{"compound": "cubic ordered Ga0.25Al0.75Sb", "space_group": "P-43m", "method": "a fit to the RPA's screening (on r2SCAN's bands)", "range-separation parameter μ [Å⁻¹]": 1.13}
{"compound": "monoclinic LiMgNaSiTe4(0 1 0)", "space_group": "Pc", "method": "r2SCAN+rVV10", "surface energy [J/m2]": 0.3}
{"compound": "triclinic Be7Cu16Ge7PbSiTe32", "space_group": "P1", "method": "r2SCAN", "mean sound velocity (Debye average) [km/s]": 2.41, "highest acoustic velocity v_max over all propagation directions [km/s]": 4.19, "min. single-crystal sound speed (all directions) [km/s]": 1.81, "polycrystalline acoustic impedance [MRayl]": 23.1, "κ_min (Cahill, 300 K) [W/m-K]": 0.50}
{"compound": "monoclinic O5SSn(1 1 0)", "space_group": "C2/c", "method": "r2SCAN", "ionization potential [eV]": 9.3}
{"compound": "BiCuO2", "space_group": "C2/c", "method": "r2SCAN+U+rVV10", "ΔH_f [eV/atom]": -1.0}
{"compound": "rhombohedral FeGaIn2O6", "space_group": "R3", "method": "r2SCANh", "theoretical smallest valence-to-conduction band separation at the same k-point [eV]": 3.14, "density [g/cm³]": 6.71, "formation energy ΔE_cp relative to the most competing phases [meV atom⁻¹]": 56}
{"compound": "Na3CuTe2", "space_group": "Ibam", "method": "r2SCAN", "density [g/cm³]": 3.86, "formation energy ΔE_cp relative to the most competing phases [meV atom⁻¹]": 121, "cohesive energy (E_coh) [eV/atom]": 2.70}
{"compound": "triclinic As8Bi22PbSe24Tc", "space_group": "P1", "method": "r2SCAN+rVV10", "highest magnetic moment on any atom [μB]": 1.97, "saturation magnetization [T]": 0.00, "energy advantage of parallel spin alignment over the best alternative arrangement [meV per magnetic atom]": -2}
{"compound": "monoclinic Ge4IrPt3", "space_group": "P2_1/m", "system": "slab: large", "method": "RPBE", "adsorption energy of atomic hydrogen at the GGA-RPBE level [eV]": -0.07}
{"compound": "orthorhombic O4TiV(1 0 0)", "space_group": "Pmma", "method": "r2SCAN+rVV10", "surface energy [J/m2]": 0.8}
{"compound": "orthorhombic Ir3LuSn2", "space_group": "Imma", "method": "r2SCAN", "net magnetic moment μ [μB/atom]": 0.0}
{"compound": "BaLa5Sb2Te4", "space_group": "P4/mmm", "method": "r2SCAN+rVV10", "ΔH_f [eV/atom]": -1.8}
{"compound": "monoclinic BiRh2Sb(0 0 1)", "space_group": "P2_1/m", "method": "RPBE", "adsorption energy of atomic sulfur at the GGA-RPBE level [eV]": -0.40, "energy of adsorption of CO (GGA-RPBE) [eV]": -1.04, "ΔE_S* − ΔE_CO* from RPBE [eV]": 0.64}
{"compound": "Ba2CdTe3", "space_group": "Pnma", "method": "HSE06", "theoretical smallest valence-to-conduction band separation at the same k-point [eV]": 2.16, "theoretical E_g^SOC [eV]": 1.90}
{"compound": "trigonal BaN2Sn2Tl", "space_group": "P-3m1", "method": "r2SCAN+rVV10", "K_0 [GPa]": 46}
{"compound": "monoclinic Lu2O7Pr2Sr", "space_group": "P2_1", "method": "r2SCAN", "density [g/cm³]": 7.49, "formation energy ΔE_cp relative to the most competing phases [meV atom⁻¹]": 31}
{"compound": "rhombohedral lanthanum yttrium oxide (LaYO3)", "space_group": "R-3", "system": "(11-20)-oriented surface", "method": "r2SCAN", "surface energy [J/m2]": 1.0}
{"compound": "orthorhombic Na3Se4V", "space_group": "Pna2_1", "system": "interstitial silver (Ag_i)", "method": "r2SCAN+rVV10", "binding energy E_b of one inserted Ag atom [eV]": -0.07, "relaxation volume Ω_rel of an interstitial silver atom [Å3]": 22.1, "change in total magnetic moment of the cell on adding one Ag atom [μB]": 1}
{"compound": "LiMgHf2B5", "space_group": "P-3m1", "method": "r2SCAN", "ΔH_f [eV/atom]": -0.8}
{"compound": "orthorhombic ordered BeTe0.5Se0.5", "space_group": "Pna2_1", "method": "HSE06", "mean atomic volume [Å3/atom]": 20}
{"compound": "wurtzite cadmium sulfide", "method": "HSE06", "theoretical band gap [eV]": 2.2, "measured": "band gap 2.4 eV (bulk)"}
{"compound": "monoclinic IrPd4Sb5(1 3 2)", "space_group": "C2/c", "method": "r2SCAN", "electron work function [eV]": 4.7}
{"compound": "orthorhombic Ge3Ni3O12V2", "space_group": "I2_12_12_1", "method": "r2SCAN+U", "density [g/cm³]": 5.47, "formation energy ΔE_cp relative to the most competing phases [meV atom⁻¹]": 22}
{"compound": "Co3Pt5", "space_group": "Cmmm", "system": "(221) surface", "method": "r2SCAN", "H2O adsorption energy using the regularized-restored SCAN (r²SCAN) functional [eV]": -0.58, "NH3 adsorption energy using the regularized-restored SCAN (r²SCAN) functional [eV]": -0.94, "r2SCAN adsorption energy difference (H2O minus NH3) [eV]": 0.36}
{"compound": "cubic AlSc", "space_group": "Pm-3m", "system": "neutral scandium vacancy (VSc)", "method": "r2SCAN", "change in net spin moment caused by a single vacancy [μB]": -2.32}
{"compound": "orthorhombic AcNbO4", "space_group": "Cmc2_1", "method": "r2SCAN+rVV10", "ΔH_f [eV/atom]": -3.5}
{"compound": "monoclinic yttrium molybdate (Y2Mo3O12)", "space_group": "C2/c", "system": "(0 1 0)-oriented surface", "method": "r2SCAN", "ionization potential [eV]": 8.1}
{"compound": "CuIn5S8", "space_group": "F-43m", "system": "(100) surface", "method": "r2SCAN", "surface energy [J/m2]": 0.3}
{"compound": "orthorhombic Ca15O16Os", "space_group": "Cmmm", "method": "r2SCAN", "net magnetic moment μ [μB/atom]": 0.0}
{"compound": "triclinic SiTe29Zn30", "space_group": "P1", "method": "HSE06", "theoretical band gap [eV]": 0.0}
{"compound": "trigonal C2O4Ti9", "space_group": "P-3c1", "method": "r2SCAN", "ΔH_f [eV/atom]": -1.8}
{"compound": "triclinic Co2La4LiNaO12", "space_group": "P-1", "method": "r2SCAN", "net magnetic moment μ [μB/atom]": 0.2}